At the r2SCAN with HSE06 band edges level, a Sr dopant on a Ga site in GaAl7N8 (No. 8) (an ordered alloy, with the pure elements as reservoirs) (remark: not converged with the cell's size; not checked against measurements) shows a ΔHf (EF = E_VBM + Eg/2) of 3.21 eV and a favored charge state for the Fermi level at the gap center of -1 e.
At the RPBE on rescaled r2SCAN geometries level, a free-standing [111] NW (diameter 0.87 nm) of RuSi (No. 221) (24 atoms per repeat, as Ru12Si12) (remark: this method missed its lab check on elements' work functions) shows a work function of 4.47 eV.
At the TASK level, V_O near the Al2O3/GaAs(001) interface (As-terminated GaAs) (2.5 Å into the amorphous Al2O3 from interface 1, the upper As-terminated (001) face of GaAs against Al2O3, at a site bonded to 3 Al) (remark: one site in one model; shallow levels aren't counted) shows a lowest-energy charge state over the entire GaAs bandgap of 0.00 e.
At the r2SCAN+rVV10 level, the reaction O-Co(iPr-amd)* + N2H4 → O-Co(NHNH2)* + HiPr-amd (co-reactant's ligand exchange; following O-H* + Co(iPr-amd)2 → O-Co(iPr-amd)* + HiPr-amd; the grafted Co is bonded to one O and one OH of the surface; iPr-amd = N,N'-diisopropylacetamidinato) on hydroxylated α-cristobalite SiO2(101) with 4.9 single silanols per nm² (1.63 nm² cell) (remark: this method missed its lab check on barriers; the reference surface isn't in its lowest form; the reference surface relaxed to a lower form) shows an Ea from the adsorbed state of 0.40 eV, a transition state energy with respect to the isolated reactants of -0.98 eV, a backward barrier from the adsorbed products of 0.25 eV and an overall activation energy, largest rise from any state to a later one, with desorption included of 1.94 eV.
According to r2SCAN on r2SCAN+rVV10 geometries, a surface F atom (bonded to Hf, and to Al of the adsorbate; 2.2 Å below the adsorbate-free surface's top heavy atom) beside intact adsorbed AlCl3 on a-HfO2 (6.7 F/nm²) (coverage 0.84 per nm²) (remark: one small patch, and a learned potential made the glass; the surface is metastable, as it has a lower form) has an initial-state Bader charge of F (no core hole) of -0.85 e and a Bader charge of F with the core hole (hole charge included) of -0.06 e.
At the r2SCAN+rVV10//rev-vdW-DF2 level, HCO on (CH3)3CN-precovered Mo(321) (3.0 (CH3)3CN/nm²) (1.67 nm² cell) (remark: the same calculation in rev-vdW-DF2 missed its lab check on clean surfaces; the layer has a lower arrangement that the search missed; the search may have missed a lower arrangement of the layer; the clean surface's cell may differ in width) shows an adsorption energy relative to that on the clean surface (positive = destabilized) of 0.19 eV.
At the rev-vdW-DF2 level, an adlayer of OH on Al/Cu-terminated η2-CuAl(001) (axes b < c < a) (1.23 nm² cell) (remark: the surface itself rearranges; lies above a mixture of thinner and denser layers in rev-vdW-DF2) shows an electron work function at a surface coverage of 2.4 nm⁻² of 3.90 eV and a mean atoms-in-molecules (Bader) net charge per adsorbate at 2.4 per square nanometre of -0.90 e.
According to HSE06-D3(BJ)//r2SCAN+rVV10, the reaction AlCl3(g) + NH2* → NH(AlCl2)* + HCl(g) (exchange with a surface group; the two bonds swap partners) at a surface Al atom on otherwise H-covered AlN(0001) (H on three top atoms in four, a neighbouring Al bears H, 1.00 nm² cell) (remark: not checked against measurements; a higher saddle may lie on the way; a lower path may exist; no saddle was found; the surface rearranged as it relaxed) has an activation energy relative to the initial point of the path of 3.29 eV.
According to HISS, a V_N–F complex near the Al2O3/GaN(0001) interface (4.1 Å into the GaN from interface 1, the Ga face, (0001), of GaN against Al2O3) (remark: one site in one model; shallow levels aren't counted) has a lowest-energy charge state with the Fermi level at the GaN valence band edge of 2 e and a thermodynamically stable charge state at EF = E_CBM in GaN of 0.00 e.
According to r2SCAN+rVV10, a slab model of the monoclinic Hf0.5Zr0.5O2 (-111) surface (P21/c, free-standing, 6 cation layers) (Hf and Zr in alternate planes, bare, doped with 2 In for Hf and 1 O vacancy per 44 Å² cell, dopants in the middle layers) (remark: not checked against measurements) has a dopant solution energy per In atom, bixbyite In2O3 consumed and monoclinic HfO2 released of 1.047 eV per In and a magnitude of the doping-induced change in the vacuum-level step of 0.13 eV.
According to r2SCAN+rVV10, single Ca atom on freestanding monolayer 1H-MoTe2 with an O_Te substitutional defect in the upper face (at the transition state for passing through) has a z (mid-plane of the sheet = 0) of -1.20 Å, a QB(Ca) of 1.29 e, a Hirshfeld magnetic moment of Ca of 0.07 Bohr magnetons, a total magnetic moment of 0.0 Bohr magnetons, a shortest Ca-Te distance of 2.69 Å and a shortest Ca-Mo distance of 2.88 Å.
At the PBE0-D3(BJ)//ωB97X-D3(BJ) level, the initial complex formed between PtCl2(CO)2 and CH3SH in the gas phase before protolytic cleavage to Pt(CH3S)Cl(CO)2 and HCl (singlet) (remark: not checked against measurements) shows a H_rel (298 K, separated reactants as zero) of -23.9 kJ/mol.
According to r2SCAN on r2SCAN+rVV10 geometries, a C atom (in a molecule with no bond to the surface; bonded to 3 H and N; one of 6 alike) of intact adsorbed SiH(NMe2)3 on hydroxylated α-Al2O3(0001) (15.3 bridging OH/nm²) (coverage 0.73 per nm²) has an initial-state Bader charge of C (no core hole) of 0.34 e, a Bader charge of C with the core hole (hole charge included) of -0.79 e, an increase in the adsorbate's Bader electron population with the core hole (an overestimate of the charge transfer) of 0.07 and a spread of initial-state C 1s binding-energy shifts over like sites (maximum minus minimum) of 0.26 eV.
At the CCSD(T)//ωB97X-D3(BJ) level, the gas-phase dissociative electron attachment e⁻ + SiCl2(NEt2) → SiCl(NEt2) + Cl⁻ (remark: not checked against measurements) shows a 0 K thermochemical threshold energy of -0.91 eV.
At the r2SCAN+rVV10 level, the removal of one surface atom as CBr4(g) on H-terminated 4H-SiC(0001) (one H per top Si) with 12.2 H per nm² replaced by Br (0.98 nm² cell) (remark: not checked against measurements; a rebuilt layer, which a real surface needn't reach; an upper bound; on the hexagonally stacked one of this polytype's two terraces) shows an energy cost of removal at the easiest site found, with any ligands abstracted from the surface of 5.33 eV.
At the rev-vdW-DF2 level, an atom of chlorine bound to the silicon-terminated (110) face of Mo3Si already covered with 17.7 fluorine atoms per square nanometer (1.35 nm² cell) (remark: the surface itself rearranges; the layer rearranges into a higher form than its reference, and a lower one may exist) shows a shortest Cl–Si bond length between adsorbate and surface of 2.31 Å and a shortest Cl–Mo bond length between adsorbate and surface of 2.57 Å.